Task: estimate the r²SCAN+rVV10 result for the reaction [C2H5O]* + HfI4 → I* + [C2H5O]HfI3 at a full inhibitor layer of ethanol (bound by EtOH → C2H5O* + ½ H2; 5.7 per nm²), less one molecule per cell, on bare Ru(0001) (1.57 nm² cell) (remark: not checked against measurements; the separated products may be too high).
Answer: ΔE, separated reactants → separated products -1.75 eV

Q: What does DFT-r2SCAN give for Al in Fm-3m, cubic (under (110)[001] shear, all other stress components relaxed)?
A: The bond length d of the most stretched Al–Al pair at a shear strain of 17.5% is 3.035 Å.

Task: estimate the r²SCAN on HSE06 geometries result for P on O's site in InGaZnO4 in P2/m (Ga and Zn ordered in rows, charge 0, spin 1/2, on the O site with 2 Ga and 2 Zn at a mean 2.03 Å, about Cs symmetry, nucleus: Zn with 4 O at 1.92 to 2.04 Å and 1 P at 2.42 Å, 2.42 Å from the atom with the most spin) (remark: this charge is never the stable one).
Answer: CQ(⁶⁷Zn) -8.43 MHz and Voronoi spin population of the atom 0.083 electrons

Q: What does DFT-PBEsol give for TiO2 (anatase) (pseudomorphic (101) layer, biaxial strain ε∥ = +3%, C2/m, indexed on the ideal anatase cell) (remark: not checked against measurements)?
A: The cell length a is 3.694 Å, the b is 3.883 Å, the c lattice parameter is 9.786 Å, the volume per f.u. is 35.07 Å3 and the maximum deviation from 90° of the angles between lattice vectors is 2.0 deg.

Task: estimate the r²SCAN+rVV10//rev-vdW-DF2 result for solid Lu(C5H5)3 (molecular crystal, space group P212121, 4 formula units per primitive cell, hypothetical packing copied from the Yb analogue) (remark: the same calculation in rev-vdW-DF2 missed its lab check on differences between like compounds).
Answer: static sublimation energy without vibrational contributions 126.7 kJ mol⁻¹ and heat of sublimation at 298 K 121.2 kJ mol⁻¹

Task: estimate the DFT-r2SCAN result for an O atom (neighbours Ga at 1.77 Å (which has 4 O), Ga at 1.79 Å (5 O)) in amorphous ternary oxide containing gallium and zinc in a mole ratio of 5 to 1 (non-defective cell, melt-quench realization 1) (remark: not checked against measurements; a learned potential made the glass).
Answer: O 1s binding energy shift in the initial-state approximation, relative to the O mean in the pristine film -1.07 eV

Q: What does r²SCAN on HSE06 geometries give for Ni on Hf's site in monoclinic HfO2 in P21/c (charge 0, spin 1, about C1 symmetry, nucleus: O with 3 Hf at 2.03 to 2.16 Å, 4.5 Å from the atom with the most spin) (remark: the ground state is unsure)?
A: The nuclear quadrupole coupling constant of ¹⁷O is -1.13 MHz and the Voronoi spin population of the atom is 0.043 electrons.

Q: What does rev-vdW-DF2 give for AlCl* on Al/Rh-terminated RhAl(110) (remark: this method missed its lab check on binding energies)?
A: The adsorption free energy in the harmonic approximation at 200 °C and 10 Pa is -1.85 eV, the adsorption free energy in the harmonic approximation at 300 °C and 10 Pa is -1.61 eV and the adsorption free energy in the harmonic approximation at 400 °C and 10 Pa is -1.38 eV.

Q: What does r²SCAN+rVV10 give for the band of the skeletal bend at CH bonded to two C and Hf (the lower in wavenumber of 2 such; 2 modes per cell) at the reacting site after the step O-Hf(C5H5)(NMe2)2* → O-HfH(C5H5)(NMe2)* + MeN=CH2 (earlier: HfCp(NMe2)3 binds at O-H and loses NMe2 as HNMe2) on OH-terminated α-cristobalite SiO2(101) with 4.9 single Si-OH groups per nm² (1.6 nm² supercell) (remark: not checked against measurements; the product may have lower forms)?
A: The infrared intensity per cell for polarization perpendicular to the surface is 0.2 km/mol.

Q: What does DFT-r2SCAN give for substitutional iridium on an titanium site in a-Ti42C17N41 (sample mean, one value per site) (remark: not checked against measurements; a learned potential made the glass)?
A: The formation energy of the substitutional atom, bulk Ir and Ti references is 4.15 eV.

Q: What does RPBE give for Ni_3 adsorbed on pristine β-Mo2N(001) (putative global minimum, unreacted with the surface) (remark: the same calculation in r2SCAN+rVV10 missed its lab check; rests on an intact structure that is metastable against reacting with the surface)?
A: The energy gain per atom on clustering of isolated adatoms (positive if clustering is favorable) is 0.09 eV, the ΔE for detaching one adatom to infinite separation on the surface is 0.57 eV, the energy per atom relative to the bulk metal is 0.52 eV and the Eb/n relative to isolated gas-phase atoms (positive = bound) is 3.61 eV.

Q: What does PBEsol (partly with r²SCAN force constants) + T-matrix and Boltzmann transport give for a manganese atom occupying a carbon lattice site in 4H-SiC (4H structure, Mn relaxed from the quasi-cubic C site to an interstitial-like position next to the vacancy, defect charge +2, 3 unpaired spins, no electron-phonon scattering, defect density 1e20 cm^-3) (remark: the same calculation in r2SCAN missed its lab check on dopants that give free carriers; leaves out scattering by the defect's spin or reorientation; from a small supercell, whose images affect the defect strongly)?
A: The average mass-only phonon-defect scattering rate at 2 THz is 0.21 ns⁻¹, the average mass-only phonon-defect scattering rate at 3 THz is 1.3 ns⁻¹, the average mass-only phonon-defect scattering rate at 4 THz is 5.5 ns⁻¹, the average mass-only phonon-defect scattering rate at 6 THz is 76 ns⁻¹, the average mass-only phonon-defect scattering rate at 8 THz is 92 ns⁻¹ and the average mass-only phonon-defect scattering rate at 12 THz is 46 ns⁻¹.